First-principles data

Compound	Symmetry	System	Functional	Remark	Result
elementary step HCN* + * → CN* + H* on Mo$_{5}$Si$_{3}$(110) with Si termination	-	-	optB88-vdW//rev-vdW-DF2	the same calculation in rev-vdW-DF2 missed its lab check; a much lower path may exist	activation barrier relative to the adsorbed reactant 1.02 eV; E$_{a}$,app (from the gas-phase reactant) -0.54 eV
interstitially incorporated Mg in amorphous TiO$_{2}$	-	Fermi level at the middle of the band gap	DD-PBE0 on r²SCAN geometries	not checked against measurements; a learned potential made the glass	q of the most stable charge state 2 e
RuAl	Pm-3m	step along [011] on the Al-ended (100) surface, unreconstructed, one layer high, from the vicinal (3 -1 1) surface with terraces 6.3 Å wide, lowest-energy edge termination in PBEsol at midway chemical potentials, whose least coordinated atom is Al with 6 neighbours, stoichiometric	PBEsol	the same calculation in r2SCAN+rVV10 missed its lab check	E$_{step}$ per period along the step 1358 meV; E$_{step}$ per unit length 322.5 meV/Å
the aqueous reaction H2O2 + [Si(OH)3(BH3)]⁻ → H2O + [Si(OH)3(OBH3)]⁻	-	undissociated molecules at 1 mol/L in pure water, no explicit solvent	PBE0-D3(BJ)/SMD//B3LYP-D4	checked against only a few measurements	free energy of reaction ΔG$_{r}$ (T = 25 °C) -467.8 kJ/mol
monoclinic Ga$_{2}$O$_{3}$	-	point defect Bi$_{Ga}$, 4i site, CN = 6 (O), mean d = 2.00 Å	r²SCAN with HSE06 band edges	-	E$_{ZPL}$ (hole capture, initial charge 0) 2.12 eV; lattice relaxation energy for hole capture by the 0 charge state 0.87 eV; average vibrational quantum for hole capture by a center of charge 0 65 meV; lower bound on the HR factor for hole capture at charge 0 13.4; classical hole capture barrier from the configuration coordinate diagram (initial charge 0) 0.45 eV; emission FWHM at 300 K for hole capture in charge state 0 0.61 eV
α-cristobalite SiO$_{2}$(101) at a single-silanol coverage of 4.9 groups/nm²	-	etch step (*O)3Si(OCH3) + HF(g) → (*O)2SiF(OCH3) + *OH (HF breaking the Si-O back bond), simulation box with 1.63 nm² in-plane area	rev-vdW-DF2//r²SCAN+rVV10	r2SCAN+rVV10 missed its lab check on barriers	E(TS) − E(adsorbed reactants) 1.56 eV; E(TS) − E(separated reactants) 0.85 eV; energy barrier for the reverse reaction 0.49 eV
clean Si(001)-2×1	-	reaction PH2C(CH3)3(g) → PHC(CH3)3* + H* (dissociative adsorption) at neighbouring atoms of two dimers in one row (bare Si and bare Si), 2.36 nm² cell	r²SCAN+rVV10	this method missed its lab check on barriers; the path was followed in a higher electronic state	surface reaction barrier from the adsorbed reactant, E$_{act}$ 0.54 eV; apparent activation energy (TS relative to the separated reactants) -1.28 eV; activation energy for the back reaction 1.06 eV
H-covered 4H-SiC(000-1) with bilayer steps	-	reaction SiCl2(g) + H* → SiHCl2* (insertion in a surface bond) at a surface Si atom at a step's edge, 2.62 nm² cell	RPBE//r²SCAN+rVV10	not checked against measurements	surface reaction barrier from the adsorbed reactant, E$_{act}$ 1.07 eV; apparent activation energy (TS relative to the separated reactants) 1.00 eV; activation energy for the back reaction 1.77 eV
Pnma Rh2Si(010) with one adsorbed N atom per cell	-	80 Å² surface supercell	r²SCAN	-	average interfacial Rh-N bond length (added atoms to substrate) 1.90 Å
bare NiSi(010), in the setting Pnma, whose b is the shortest axis	-	O atom (bonded to N, and to Si of the surface) of intact adsorbed Co(CO)3(NO), coverage 0.89 per nm²	RPBE ΔSCF on r²SCAN+rVV10 geometries	not checked against measurements; the thin slab distorts; the surface is metastable, as it has a lower form; partly dissociated, with a bond stretched by over 18%; a bond of the surface opens	BE(O 1s) + Φ(adsorbate-free surface) − BE(O 1s, O bonded to N in Co(CO)$_{3}$(NO) gas) -4.50 eV
Al$_{2}$O$_{3}$ film on the Al$_{0.25}$Ga$_{0.75}$N(0001) substrate	-	O atom (bonded to 3 Al at 1.73 to 1.89 Å; 2.7 Å from the defect's centre; 5.2 Å into the amorphous Al2O3 from the interface at the Ga face (0001) of Al0.25Ga0.75N) at an O vacancy (charge +2; 3.2 Å into the amorphous Al2O3 from the interface at the N face (000-1) of Al0.25Ga0.75N) in a stack	PBEsol ΔSCF on HSE06 geometries	atoms' shifts narrowly missed their lab check; one small model of the interface; the glass has partly ordered; includes a wider rearrangement of the stack; atoms move off their sites	O 1s core-level shift with respect to the mean binding energy in the interior of a-Al$_{2}$O$_{3}$ without the defect 1.45 eV; initial-state (IS) core-level shift ΔE$_{IS}$ of O 1s, with the mean binding energy inside the defect-free amorphous Al$_{2}$O$_{3}$ taken as zero 1.28 eV; final-state relaxation component of the oxygen 1s photoemission shift from the average line inside the amorphous Al$_{2}$O$_{3}$ before the defect is introduced 0.17 eV
[Ga(H$_{2}$O)$_{6}$]^3+ + C$_{2}$H$_{4}$N$_{4}$ <=> [Ga(C$_{2}$H$_{4}$N$_{4}$)(H$_{2}$O)$_{5}$]^3+ + H$_{2}$O (aqueous)	-	ligand, in any protonation state: 3-amino-1,2,4-triazole	r²SCAN-D4/SMD//B3LYP-D4 with 12 explicit outer waters	the same calculation in ωB97M-V/SMD missed its lab check; the method's mean absolute error on like measurements is 1.9 log units	log10 of the stability constant at 25 °C 4.2
β-Si3N4(0001) with 6.0 Si-H and 6.0 NH per nm²	-	band of the N-H stretch of NH bonded to two Si (9 modes per cell), 1.5 nm² cell	r²SCAN+rVV10	-	average interatomic distance in the bonds that stretch 1.013 Å; longitudinal Cartesian force constant between the bonded atoms 41.6 eV/Å²
amorphous In-Ga-Zn oxide (In:Ga:Zn = 2:1:3)	-	In atom (neighbours O at 2.11, 2.19, 2.22, 2.23, 2.24 and 2.35 Å; nearest metal Ga at 3.00 Å; 6.24 Å from the defect) at an O vacancy holding one H (charge 0; as H on metal; the missing O was bonded to 3 In and 1 Zn; nearest metals In at 2.0 Å, In at 2.1 Å, Zn at 2.4 Å, Zn at 3.2 Å and Zn at 3.2 Å)	r²SCAN	not checked against measurements; a learned potential made the glass; it may ionize in a larger cell; this method's Ga and In couplings were 30 to 70% too small in two measured radicals; the isotropic part lacks core polarization; this form is never the stable one in HSE06	isotropic part of the ¹¹⁵In hyperfine tensor 75.3 MHz; smallest-magnitude principal value of the ¹¹⁵In hyperfine tensor 75.1 MHz; ¹¹⁵In A-tensor principal value (middle by absolute value) 75.2 MHz; ¹¹⁵In hyperfine coupling tensor principal component (largest in magnitude) 75.5 MHz
Si2N2O	Cmc21	Cu on Si's site, charge 0, spin 3/2, about C1 symmetry, nucleus: O with 1 Si at 1.60 Å and 1 Cu at 1.81 Å, 1.81 Å from the atom with the most spin	HSE06	-	N$_{p}$↑ − N$_{p}$↓ in the atom's PAW sphere 0.148 electrons
Ti at the bcc Mo Σ5 (310)[001] symmetric tilt GB	-	1 solute atom per 0.78 nm²	RPBE	only its sign in r2SCAN was checked against measurements	solute-induced change in the work of separation per solute atom in the Rice-Wang model, lowest-energy site on either fracture surface (negative = embrittling) -0.40 eV
NbC	Fm$\bar{3}$m, #225	diffusion of interstitial Al	r²SCAN	-	Q$_{Bader}$(Al), lowest-energy state 2.33 e; local magnetic moment on Al in the most stable configuration 0.0 μB; defect relaxation volume in the ground state 17.7 Å^3; shortest Al-C distance in the lowest-energy state 1.93 Å; shortest Al-Nb distance in the lowest-energy state 2.35 Å
intralayer O interstitial in free-standing monolayer BiOCl	-	-	dielectric-dependent range-separated hybrid r²SCAN	a further charge may be stable; a charge is only barely stable	preferred charge state when the Fermi level lies at the middle of the band gap 0.00 e; most positive stable charge state 2 e; stable charge state, min. -1 e
F⁻ formation from gaseous SiF$_{2}$(NH$_{2}$)$_{2}$ by electron-induced ion-pair dissociation, leaving SiF(NH$_{2}$)$_{2}$⁺	-	-	CCSD(T)//ωB97X-D3(BJ)	not checked against measurements	thermochemical onset at 0 K 10.10 eV
amorphous In-Ga oxide (In:Ga = 1:5)	-	O atom (bonded to 1 In and 2 Ga; 3.12 Å from the defect) at interstitial H (charge -1; as a hydroxyl; nearest metals Ga at 2.5 Å, Ga at 2.5 Å, Ga at 2.7 Å, Ga at 3.0 Å and Ga at 3.1 Å)	HSE06 on r²SCAN geometries	such values missed their lab check; a learned potential made the glass; metals trap two of the electrons, and in HSE06 such forms are almost never as stable as charge +1; includes a lasting rearrangement of the glass; the sign means little, as η is near 1	C_Q(¹⁷O) 5.30 MHz
InGaZnO$_{4}$ in the amorphous phase	-	Zn atom (bonded to 4 O and 1 H; to 4 O without the defect; 1.74 Å from the defect) at interstitial H (charge -1; as H on metal; nearest metals Zn at 1.6 Å, Zn at 1.7 Å, Zn at 3.0 Å, Ga at 3.1 Å and Zn at 3.2 Å)	LAK on r²SCAN geometries	such values missed their lab check; a learned potential made the glass; usually not the lowest form at this charge	zinc-67 quadrupolar coupling C_Q 33.2 MHz
InF3(01-12)	-	ligand transfer F* + BCl3 → Cl* + BFCl2, which hands Cl to a top In atom (originally bonded to 6 F; already with 1 Cl in place of as many F), 1.17 nm² cell	r²SCAN+rVV10	not checked against measurements	adsorption energy before reaction (negative if bound) -1.29 eV; ΔE (separated reactants → separated products) -0.59 eV; energy of the adsorbed product state with respect to the separated reactants -2.07 eV; product desorption energy 1.48 eV
e + RuI$_{2}$(CO)$_{3}$ → I + RuI(CO)$_{3}$+ + 2e (dissociative ionization, gas phase)	-	-	B2GP-PLYP-D3(BJ)//ωB97X-D3(BJ)	not checked against measurements	thermochemical onset at 0 K 9.96 eV
H-covered Si(001)-2×1, with its top three layers of Ge	-	reaction H* + H* → H2(g) (recombinative desorption) at the two atoms of one dimer (Ge-H and Ge-H), 2.36 nm² cell	HSE06-D3(BJ)//r²SCAN+rVV10 with a ωB97M-V cluster correction	r2SCAN+rVV10 missed its lab check on barriers; a higher saddle may lie on the way; other bonds change too; the surface rearranged as it relaxed	activation barrier 2.52 eV; reverse barrier from the adsorbed products 1.13 eV
gas-phase reaction Ag(hfac)(CO) → Ag(hfac) + CO	-	hfac: hexafluoroacetylacetonato	PBE0-D3(BJ)	not checked against measurements	bond dissociation enthalpy (BDE) at 298 K 106.6 kJ/mol; entropy of reaction, ΔS$_{rxn}$ (T = 298 K, P = 1 bar) 145 J/(mol K)
Cu	Fm$\bar{3}$m, #225	unsupported 4.05-nm-thick nanosheet with (110) faces, made, number of atomic layers: 32, T: 300 K, transport axis: [001]	PBEsol on rescaled r²SCAN geometries	not checked against measurements	conductance per unit width in the ballistic limit (Fermi energy shifted by -0.2 eV) 49.4 G₀/nm; conductance per unit width in the ballistic limit (Fermi energy shifted by -0.1 eV) 50.0 G₀/nm; conductance per unit width in the ballistic limit (Fermi energy shifted by +0.1 eV) 50.7 G₀/nm; conductance per unit width in the ballistic limit (Fermi energy shifted by +0.2 eV) 50.5 G₀/nm
OH-terminated amorphous Al$_{2}$O$_{3}$ (7.2 OH nm⁻²)	-	reaction O-H* + AlMe3 → O-AlMe2* + CH4 (AlMe3 = trimethylaluminium) at a full inhibitor layer of acetic acid (bound by AcOH + OH* → C2H3O2* + H2O; 5.4 per nm²), less one molecule per cell,, 1.11 nm² of surface per supercell	r²SCAN+rVV10	an unconfirmed saddle; one patch of a glass that a learned potential made; the reference layer relaxed to a lower form; the slab has a lower form	length of the reacting H–C bond in the transition-state structure 1.33 Å; length of the reacting Al–O bond in the transition-state structure 2.97 Å; length of the reacting O–H bond in the transition-state structure 1.32 Å; length of the reacting Al–C bond in the transition-state structure 2.10 Å
the gas-phase dissociative electron attachment e⁻ + Pt(PMe3) → Pt⁻ + PMe3	-	-	ωB97M-V//ωB97X-D3(BJ)	not checked against measurements; includes a large, rough spin-orbit shift	thermochemical onset at 0 K 1.14 eV
Nb(110) whose terrace holds 7.3 F atoms per nm²	-	etch step *NbOF2 + *F → NbOF3(g) (the Nb is an adatom, and takes F from the terrace), periodic surface cell, 1.23 nm² in area	transition-state theory on RPBE//r²SCAN+rVV10	not checked against measurements; a higher saddle may lie on the way; the products lie above the transition state	log10[k(25 °C)/s⁻¹] for crossing the barrier 6.9; log10[k(250 °C)/s⁻¹] for crossing the barrier 9.3; log10[k(600 °C)/s⁻¹] for crossing the barrier 10.5
GaN	P63mc	Mn on Ga's site at the threading mixed (a+c) dislocation, Burgers vector 1/3⟨11-23⟩, line along [0001], glide plane (1-100), lowest core structure found, one defect per 10.4 Å of line	r²SCAN	not checked against measurements	charge transition level ε(+2/0) at the dislocation core, relative to the bulk VBM 0.96 eV; charge transition level ε(0/-1) at the dislocation core, relative to the bulk VBM 1.92 eV; ε(+2/+1) − E$_{VBM}$ in the bulk 0.42 eV; ε(+1/0) − E$_{VBM}$ in the bulk 0.80 eV; ε(0/-1) − E$_{VBM}$ in the bulk 1.42 eV
the gas-phase dissociative ionization e⁻ + CHF3 → CHF2 + F⁺ + 2 e⁻	-	-	r²SCAN-D4//ωB97X-D3(BJ)	-	thermochemical onset at 0 K 22.80 eV
δ-Ni2Si(010) with a flat, clean surface	-	primitive surface unit cell	PBEsol + Boltzmann transport	the same calculation in r2SCAN missed its lab check on pure metals	1 − p, with p the Fuchs specularity parameter (0 for specular reflection) 0.300; ⟨Δρ·d⟩ per surface, average over current directions, thick film 6.29 μΩ cm nm; excess resistivity × film thickness per surface, thick-film limit, for current flow along [100] 5.94 μΩ cm nm; excess resistivity × film thickness per surface, thick-film limit, for current flow along [001] 6.63 μΩ cm nm; complement of the specularity parameter, 1 - p, before structural relaxation (0 for specular scattering) 0.310; resistivity size-effect coefficient per surface, Δρ × t, thick-film limit, diffuse limit (p = 0) 20.93 μΩ cm nm